ZrOSe in P2₁3, #198 by DFT-PBEsol (remark: without LO-TO splitting) => highest optical phonon frequency at Γ 528 cm-1
ordered Sc₂S₀.₅Se₀.₅Te₂ in C2/m, #12 by PBE+D3(BJ) => E_form -1.39 eV/atom
Ga₇P₄As₃ in Cm, #8 by GFN1-xTB (tight binding) (remark: without LO-TO splitting) => highest optical phonon frequency at Γ 331 cm-1
ordered Si₀.₅Sn₀.₅ in P3̄m1, #164 by PET-MAD-S 1.6 (machine-learned potential) => bulk modulus B 55 GPa
GeTe (germanium telluride) in P6₃mc, #186 by rVV10 => E − E(R3m) 156.8 meV/atom
Ta4Co7Cu in C2/m by DFT-PBEsol => lattice parameter along the a axis 8.105 Å, lattice parameter b 4.731 Å, c 8.184 Å, density 13.49 g/cm^3, mean nearest-neighbor separation 2.467 Å, interaxial angle β in the conventional cell 109.7 deg
NiCoFe in I4mm, #107 by DFT-PBEsol => electronic density of states near the Fermi level (within about 0.2 eV) 1.133 states/eV per atom, Fermi velocity averaged over the Fermi surface 2.626 10⁵ m/s, spin polarization P close to the Fermi level -66.37 %, maximum site-projected spin moment 2.493 μB, Drude ħω_p (rms average over x, y and z) 6.020 eV, ω_p (basal plane) 6.171 eV
Al₂ScLaO₆ in Imm2, #44, under biaxial strain of +3% in the (010) plane by DFT-PBEsol => strain-induced change in total energy 20.14 meV/atom, mean in-plane stress σ_∥ (positive = tensile) 10.36 GPa